Calculated properties

Formula, Case, Theory, Remark, Result
amorphous SiO2 with 4.1 OH per nm², "etch step (*O)SiF3 + PF5(g) → *OPF4 + SiF4(g) (PF5 breaking the last Si-O back bond; once the site has reacted with 2 HF), at the Si that starts bonded to F at 1.56, F at 1.57, F at 1.57 and O at 1.60 Å, whose 1.60 Å bond breaks, 1.45 nm² cell", rev-vdW-DF2//r2SCAN+rVV10, "not checked against measurements; one patch of a glass that a learned potential made; one site of one small amorphous model; the surface is metastable, as it has a lower form", E_ads of the reactant (negative if bound) -0.35 eV; ΔE (separated reactants → separated products) 0.07 eV; ΔE on going from isolated reactants to isolated products at the preferred site among those tested -0.17 eV; energy of the adsorbed products relative to the separated reactants -0.13 eV
"Cl-covered Si(001)-2×1, strained by −3.0% in its plane", "reaction SiH4(g) + Cl* → H* + SiH3Cl(g) (exchange with a surface group; the two bonds swap partners) at a surface Si atom, 2.22 nm² cell", r2SCAN+rVV10, not checked against measurements, "reactant adsorption energy (negative if bound) -0.11 eV; ΔE_rxn from the separated reactants to the separated products -0.05 eV; reaction energy ΔE, separated reactants → adsorbed products (before desorption) 0.28 eV"